DFT results

VAu3S3Te (R3m) by PBEsol (remark: doubtful) -> total (electronic + ionic) dielectric constant 11.1